formula	space group	case	method	remark	result	observed
BiGa3GeLiSb	P3m1, #156	start: HSE06	G0W0 from HSE06 with spin-orbit coupling	-	margin of the class by G0W0 0.02 eV; inversion energy by G0W0 (negative if inverted) -0.02 eV; lasting inversion energy by G0W0 -0.02 eV	-
Fe5V3Zn2	P4/mmm, #123	-	r2SCAN meta-GGA	the magnetic order is undecided	net moment 0.67 μB per atom	-
Ca6LiN6Ni5	Pmmm, #47	double counting: fixed, bands: pbesol, kelvin: 600	PBEsol+DMFT at 600 K with a fixed double counting, paramagnetic	-	paramagnet's gap by DMFT 0.0 eV; mass enhancement by DMFT 3.75; electronic heat capacity coefficient γ by DMFT, per formula unit 153.1 mJ/(mol K²); paramagnet's largest lasting local moment along one axis by DMFT 0.74 μB; largest instantaneous local moment along one axis by DMFT 1.10 μB	-
GaH7RbSm	P2/c, #13	-	r2SCAN meta-GGA	-	energy of formation -0.32 eV per atom	-
BiPb2Se3TeTl	Pmmm, #47	-	r²SCAN+rVV10	-	energy of formation -0.44 eV per atom	-
B12C2Tm	Imma, #74	-	r2SCAN meta-GGA	4f moments left out	net moment 0.00 μB per atom	-
Ca3O6Ti2	C2/m, #12	double counting: following, bands: r2scan, kelvin: 600	r²SCAN+DMFT at 600 K	-	share of one kind of magnetic ion in the states at the poorer edge of the gap by DMFT 87 %	-
AlO8RbSe2	P-3, #147	(11-22) face	r2SCAN meta-GGA	-	surface energy 0.46 J/m²	-
ordered In0.5Al0.5SiS3	I4/mcm, #140	-	r2SCAN meta-GGA	-	volume 26.7 Å³ per atom	-
BaO7Re2	C2/c, #15	-	r2SCAN meta-GGA	-	electronic permittivity by r2SCAN 8.18	-
Ga2GeO5	Pnma, #62	-	r2SCAN meta-GGA	-	energy of formation -1.95 eV per atom	-
OSi	P2_1, #4	-	r2SCAN meta-GGA	-	energy of formation -2.18 eV per atom	OSi (amorphous): formation enthalpy -103 kcal/mol